- ZrAl2Sn in Pmm2, -1% uniaxial strain along [100]: PET-OMat-S (machine-learned potential) atomic volume 20.2 A^3/atom
- Ge$_2$STe in Cm, no. 8, (100)-plane biaxial strain: -2%: MACE-MPA-0 (machine-learned potential) energy relative to the unstrained structure 4.096 meV per atom, ⟨σ$_∥$⟩ (tension positive) -1.295 GPa